DFT results

[DFT (r2SCAN)] amorphous Ga-Zn oxide (Ga:Zn = 1:1), Zn atom (bonded to 3 O and 1 H; to 3 O without the defect; 1.71 Å from the defect) at interstitial H (charge -1; as H on metal; nearest metals Zn at 1.7 Å, Zn at 1.7 Å, Zn at 2.8 Å, Zn at 3.1 Å and Ga at 3.2 Å) (remark: not checked against measurements; a learned potential made the glass; usually not the lowest form at this charge; without the cell's charged background, about 0.2 eV higher per unit of positive charge; with the core hole its sign may differ): initial-state Zn 1s core-level binding energy shift relative to the Zn average in the defect-free film = 0.28 eV, Zn 1s binding energy shift in the initial-state approximation, relative to the same atom without the defect = -0.34 eV
[DFT (r2SCAN)] non-crystalline In-Zn oxide of metal composition In:Zn = 5:1, Zn atom (bonded to 5 O; to 4 O without the defect; 2.80 Å from the defect) at interstitial H (charge -1; as a hydroxyl; nearest metals Zn at 2.5 Å, Zn at 2.6 Å, In at 2.7 Å, In at 2.7 Å and In at 2.8 Å) (remark: not checked against measurements; a learned potential made the glass; it may ionize in a larger cell; metals trap two of the electrons, and in HSE06 such forms are almost never as stable as charge +1; without the cell's charged background, about 0.2 eV higher per unit of positive charge; with the core hole its sign may differ): initial-state Zn 1s core-level binding energy shift relative to the Zn average in the defect-free film = -0.23 eV, Zn 1s binding energy shift in the initial-state approximation, relative to the same atom without the defect = -0.11 eV
[DFT (r2SCAN)] amorphous Ga-Zn oxide (Ga:Zn = 1:5), Zn atom (with a share of the trapped electrons; neighbours O at 1.94, 2.04 and 2.08 Å; nearest metal Zn at 2.40 Å; 4.01 Å from the defect) at interstitial H (charge -1; as a hydroxyl; nearest metals Zn at 2.3 Å, Zn at 2.3 Å, Ga at 2.4 Å, Zn at 2.4 Å and Zn at 2.6 Å) (remark: not checked against measurements; a learned potential made the glass; it may ionize in a larger cell; metals trap two of the electrons, and in HSE06 such forms are almost never as stable as charge +1; without the cell's charged background, about 0.2 eV higher per unit of positive charge; with the core hole its sign may differ): initial-state Zn 1s core-level binding energy shift relative to the Zn average in the defect-free film = 0.14 eV, Zn 1s binding energy shift in the initial-state approximation, relative to the same atom without the defect = 0.20 eV